AK13 predicts that SrAgSCl (P4/nmm) has a mean electronic relative permittivity of 4.405 and a long-wavelength refractive index (mean over directions) of 2.099.

DFT (r2SCAN) predicts that SnPb$_3$S$_2$Se$_2$ (Cm) (remark: doubtful) has a hole mass (harmonic mean over directions) of 0.183 m_e.

hybrid DFT (HSE06) gives TaPd$_2$Ni (P4/mmm) a density of states within about 0.2 eV of the Fermi level of 0.563 states/eV per atom, a spin polarisation near the Fermi level of 82.69 % and a largest spin moment on one atom of 0.471 μB.

PET-OMat-S (machine-learned potential) predicts that NbTiSi (I4/mmm) (keeping the ZrTiSi lattice) has a lowest optical phonon at the zone centre (negative if imaginary) of 107.0 cm⁻¹.

hybrid DFT (HSE06) gives AgAlSnTe4 (I-4) a computed band gap of 1.34 eV.

GW (G₀W₀@HSE06) gives ZrHfGeS$_6$ (P3m1) (keeping the ZrTiGeS$_6$ lattice) a computed band gap of 1.35 eV.

DFT (r2SCAN) gives Hf$_2$S (P6$_3$/mmc) ((0001) biaxial strain, ε = -1.5%) an energy relative to the unstrained cell of 6.985 meV/atom and a mean in-plane stress, positive in tension of -3.754 GPa.

hybrid DFT (HSE06) gives tetragonal MoO$_2$ a density of states within about 0.2 eV of the Fermi level of 0.075 states/eV per atom, a spin polarisation near the Fermi level of 100 % and a largest spin moment on one atom of 1.355 μB.

hybrid DFT (HSE06) gives ScMo$_2$Al$_4$ (I4/mmm) a volume of 16.4 Å³ per atom.

hybrid DFT (HSE06) predicts that RhPd (P-3m1) has a computed band gap of 0.00 eV.

DFT (PBEsol) predicts that GaNbF6 (Fm-3m) (remark: doubtful) has a mean electron effective mass of 5.79 electron masses.

rVV10 gives TaSnS$_2$Se$_2$ (C2/m) a density of states within about 0.4 eV of the Fermi level of 0.355 states/eV per atom.

vdW-DF3-opt2 gives Ge$_4$RuP$_4$ (P1) ((001) biaxial strain, ε = +1.5%) a computed smallest direct gap of 1.026 eV.

TASK predicts that Tl$_3$SbSe$_3$ (R3m) (remark: doubtful) has a hole mass (harmonic mean over directions) of 0.463 m_e.

HSE06+D3 gives NaTlO (R-3m) a volume of 18.5 Å³ per atom.

DFT (PBEsol) gives InAl$_2$P$_3$ (I-4m2) (uniaxial [001] strain of +2%) (remark: without LO-TO splitting) a highest zone-center phonon frequency of 430 cm⁻¹.

DFT (PBEsol) gives Ca$_4$TiN$_4$ (P-1) a formation energy of -1.26 eV per atom.

SCAN gives La$_2$TiInO$_6$ (R-3) a net magnetic moment of 0.10 μB per atom.

r2SCAN+D4 gives GaB$_2$ (P6/mmm) a density of states within about 0.4 eV of the Fermi level of 0.146 states/eV per atom.

HISS+SOC predicts that Pt3Rh (Cmmm) has a computed band gap of 0.00 eV.

hybrid DFT (HSE06) predicts that RbKNaTiOF$_5$ (Imm2) has a volume of 15.2 Å³ per atom.

DFT (r2SCAN) predicts that Mg3ZnO4 (Cmmm) (at 8 GPa) has a lattice constant a of 5.877 Å, a lattice constant b of 8.315 Å, a lattice constant c of 2.943 Å, a density of 4.672 g/cm³, a mean distance to the nearest neighbour of 2.066 Å and a shortest distance from O to its first shell of neighbours of 2.053 Å.

r2SCAN-L predicts that GaAuBi$_2$ (R3m) (under 3 GPa pressure) has a density of states within about 0.2 eV of the Fermi level of 0.477 states/eV per atom and a mean Fermi velocity of 6.250 10⁵ m/s.

PET-OMAD-S (machine-learned potential) predicts that TiNb$_2$Mo$_2$N$_5$ (P3m1) (remark: without LO-TO splitting) has a highest zone-center phonon frequency of 617 cm⁻¹.